Computed values

Calculations on Cu₄SnS₄ (space group Pnma, #62) with r2SCAN meta-GGA yield an electrons per atom (filled shells, Cu 3d) of 9.8, a band centre from the Fermi level (filled shells, Cu 3d) of -2.38 eV, an electrons per atom (filled shells, Sn 5s) of 1.3, a band centre from the Fermi level (filled shells, Sn 5s) of -8.82 eV, an electrons per atom (filled shells, Sn 5p) of 1.9 and an electrons per atom (filled shells, S 3p) of 4.8.
Calculations on FrCuCl3 (space group C2/c) with r2SCAN+rVV10 yield a sizes of spin moments (with spin-orbit coupling, Cu) of 0.58 μB and a sizes of spin moments (with spin-orbit coupling, Cl) of 0.11 μB.
With r2SCAN meta-GGA, we obtain for Mg7Ag2Ga (space group P3m1) a states at the Fermi level of 0.34 per eV per atom.
Calculations on NiCu₄Zn₃ (space group Immm, #71) with r2SCAN meta-GGA yield a volume of 12 Å³/atom.
Calculations on FrAuH₂ (space group R3̄m, #166) with r2SCAN+rVV10 yield a calculated least direct gap of 3.83 eV, a calculated band gap with spin-orbit coupling of 3.40 eV and a calculated least direct gap with spin-orbit coupling of 3.52 eV.
Calculations on Tb₂CuB₈O₁₆ (space group P2₁/c, #14) with r2SCAN+U yield a mean Bader charge (Tb) of 2.32 e, a mean Bader charge (Cu) of 1.30 e, a mean Bader charge (B) of 2.44 e and a mean Bader charge (O) of -1.59 e.
Calculations on CoIr₂Ga₄ (space group R3̄m, #166) with r2SCAN meta-GGA yield an energy of formation of -0.4 eV/atom.
With r2SCAN+rVV10, we obtain for C17H14ClNO (space group P21) a volume of 10 Å³/atom.
With r2SCAN+rVV10, we obtain for MgH₄S₂I₂ (space group Cmm2, #35) a volume of 21 Å³/atom.
With r2SCAN meta-GGA, we obtain for B19 MoRh a field gradient Vzz (Mo) of -4.92 ×10²¹ V/m², a field gradient's asymmetry (Mo) of 0.05, a quadrupole coupling size (Mo) of 2.62 MHz, a highest NQR line (Mo) of 0.785 MHz, a field gradient Vzz (Rh) of 1.67 ×10²¹ V/m² and a field gradient's asymmetry (Rh) of 0.76.
With r2SCAN+rVV10, we obtain for C₂H₂Cs₂N₁₀ (space group P2₁2₁2₁, #19) a hole mass (along c) of 22 m_e, a hole mass (along a) of 31 m_e and a hole mass (along b) of 38 m_e.
With r2SCAN meta-GGA, we obtain for SrCaNi4 (space group F-43m) a mean spins with what they induce (Ni) of 0.16 μB.